Compound; System; Method; Remark; Electron energy at the peak of the ionisation cross section [eV]
gaseous CI; name: iodomethylidyne radical; binary-encounter-Bethe (BEB) theory on G0W0 levels//ωB97X-D3(BJ); not checked against measurements; 60
gaseous SiMe2Br; name: bromodimethylsilicon; binary-encounter-Bethe (BEB) theory on G0W0 levels//ωB97X-D3(BJ); not checked against measurements; 64
gaseous CF3OCF=CF2; name: perfluoro(methyl vinyl ether); binary-encounter-Bethe (BEB) theory on G0W0 levels//ωB97X-D3(BJ); not checked against measurements; 115
gaseous GeBrI; name: bromoiodogermylene; binary-encounter-Bethe (BEB) theory on G0W0 levels//ωB97X-D3(BJ); not checked against measurements; 54
gaseous OiPr; name: isopropoxyl radical; binary-encounter-Bethe (BEB) theory on G0W0 levels//ωB97X-D3(BJ); not checked against measurements; 80
gaseous MeNH2; name: methylamine; binary-encounter-Bethe (BEB) theory on G0W0 levels//ωB97X-D3(BJ); not checked against measurements; 76
gaseous AsMe2(NEtMe); name: (ethylmethylamino)dimethylarsine; binary-encounter-Bethe (BEB) theory on G0W0 levels//ωB97X-D3(BJ); not checked against measurements; 70
gaseous SbCl2(NCO); name: dichloro(isocyanato)antimony; binary-encounter-Bethe (BEB) theory on G0W0 levels//ωB97X-D3(BJ); not checked against measurements; 73
gaseous CH3CF2CH3; name: 2,2-difluoropropane; binary-encounter-Bethe (BEB) theory on G0W0 levels//ωB97X-D3(BJ); not checked against measurements; 94
gaseous SOF3; name: trifluorooxosulfur; binary-encounter-Bethe (BEB) theory on G0W0 levels//ωB97X-D3(BJ); not checked against measurements; 112
gaseous BCl2(acac); name: (acetylacetonato)dichloroborane; binary-encounter-Bethe (BEB) theory on G0W0 levels//ωB97X-D3(BJ); not checked against measurements; 76
gaseous SiMe2(OSiMe3); name: dimethyl(trimethylsiloxo)silicon; binary-encounter-Bethe (BEB) theory on G0W0 levels//ωB97X-D3(BJ); not checked against measurements; 70